Compound, Space group, Case, Theory, Remark, Result, measured
FeSc2S4, No. 141, "neutral interstitial Cu atom (Cu_i), 28 atoms/cell", DFT (PBEsol), -, density of states within about 0.4 eV of the Fermi level 0.376 states/eV per atom; spin polarisation near the Fermi level -93.57 %; net spin moment of the cell 15 μB; largest spin moment on one atom 3.163 μB, -
AgCoTi4, No. 123, -, MACE-MPA-0 (machine-learned potential), -, bulk modulus 142 GPa, -
Pb2AgLiCl6, No. 146, "neutral antisite Ag on the Pb sublattice (AgPb) (site 1 of 2), 40 atoms/cell", hybrid DFT (HSE06), -, net spin moment of the cell 1 μB; largest spin moment on one atom 0.132 μB, -
In2Pd, No. 140, -, DFT (r2SCAN), -, bulk modulus 87 GPa, -
Pd2Ag2Al, I4/mmm, "neutral Pd vacancy, 25-atom cell, from the pure elements", SCAN+rVV10, doubtful: it includes the strain energy of another functional's geometry, formation energy 2.04 eV, -
WRuCu2Al6, Amm2, "(010) surface, 8.5 Å film", DFT (r2SCAN), -, density of states within about 0.2 eV of the Fermi level 0.409 states/eV per atom, -
CuYSrS3, No. 11, -, DFT (PBEsol), -, shear modulus (Hill average) 35.52 GPa; Young's modulus (Hill average) 89.38 GPa; Poisson's ratio (Hill average) 0.258; longitudinal speed of sound in a polycrystal 5.055 km/s; transverse speed of sound in a polycrystal 2.886 km/s, -
ZnMgTe2, No. 122, "(110) facet, film thickness 20.0 Å", DFT (r2SCAN), -, ionization energy 5.75 eV, -
V2CGe, No. 160, "(11-20) facet, film thickness 4.4 Å", HSE12s, -, work function 4.12 eV, -
beta-VLiPO5, -, "Mg at the Li position (Mg_Li), sublattice concentration 1/4", DFT (r2SCAN), -, calculated widest gap near the Fermi level 1.327 eV; calculated gap between filled and empty levels 0.000 eV, -
GaInAuCa, No. 12, -, DFT (PBEsol), -, lowest optical phonon at the zone centre (negative if imaginary) 64.00 cm⁻¹, -
PdPt2Co, No. 166, "(11-20) facet, film thickness 8.1 Å", DFT (PBEsol), -, calculated band gap 0.00 eV, -
Co2Sc7S2, No. 44, "(010) facet, film thickness 13.5 Å", DFT (PBEsol), -, work function 3.88 eV, -
In4N3As, No. 156, "(11-20) facet, film thickness 7.3 Å", PBEsol+D3(BJ), -, electron affinity 4.60 eV, -
calcium scandate (CaSc2O4), No. 63, -, DFT-LDA, -, calculated widest gap near the Fermi level 2.647 eV; calculated gap between filled and empty levels 2.647 eV, -
Ni2Zn2Ge, P-3m1, "(10-10) surface, 10.2 Å film", BEEF-vdW, -, calculated band gap 0.00 eV, -
Mo2V5Nb, No. 139, "neutral antisite Nb on the vanadium sublattice (Nb_V) (next to 8 V), 32-atom supercell, elemental reference states", DFT (PBEsol), -, formation energy 0.06 eV, -
Nb3Ti4, No. 11, "neutral vacant Ti site (VTi) (site 2 of 4), Nb-rich limit, 28-atom supercell", vdW-DF3-opt1, doubtful: it includes the strain energy of another functional's geometry, formation energy 1.96 eV, -
Y4Zn3Sn, R-3m, "Cd substituting for Sn, 14.3% Cd", BEEF-vdW, -, density of states within about 0.4 eV of the Fermi level 0.751 states/eV per atom, -
Mo4Nb, No. 87, -, PET-OMat-S (machine-learned potential), -, formation energy -0.06 eV per atom, -
lead sulfide (PbS), No. 11, "(010) facet, film thickness 4.0 Å", DFT (PBEsol), -, ionization energy 4.78 eV, PbS (Fm-3m): ionisation energy 5 eV (photoemission threshold)
FeTaAs, No. 62, "neutral antisite Ta on the Fe sublattice (TaFe), 24-atom supercell, elemental reference states", MACE-MPA-0 (machine-learned potential), -, formation energy 1.52 eV, -
NiTiMg, No. 129, "neutral antisite Mg on the Ni sublattice (MgNi), 24-atom supercell, elemental reference states", DFT (PBEsol), -, formation energy 1.52 eV, -
Sn2YMg, No. 139, "(100) facet, film thickness 6.8 Å", SCAN+rVV10, doubtful: it includes the strain energy of another functional's geometry, surface energy 0.88 J/m², -
ZrMo2B4, Immm, "(100) surface, 7.8 Å film", hybrid DFT (HSE06), -, calculated band gap 0.00 eV, -
CoPt5, P4/mmm, -, PBEsol+DMFT, -, largest lasting moment of a d shell in the paramagnet 1.361 μB; largest instantaneous moment of a d shell 1.803 μB; mass enhancement of the quasiparticles 1.952, -
K3OBr, No. 127, -, DFT (PBEsol), -, volume 27.5 Å³ per atom, -
Fe8Co2Ni5Pt, I-42m, middle pair, EAM (force field), doubtful: it relaxed to a cell whose proportions differ from the given one's by over 8%, interaction energy of the pair (negative for attraction) -0.023 eV, -
In3Pt2RhLa3, No. 189, "(10-10) facet, film thickness 19.9 Å", DFT (r2SCAN), -, density of states within about 0.2 eV of the Fermi level 0.674 states/eV per atom, -
AuCuY2Mg3, No. 38, -, DFT (r2SCAN), -, volume 23.2 Å³ per atom, -
CuTi5, No. 65, "(100) facet, film thickness 4.0 Å", EAM (force field), -, surface energy 1.49 J/m², -
ZnLiKTe2, No. 119, -, DFT (r2SCAN), -, lattice constant a 4.385 Å; lattice constant c 14.93 Å, -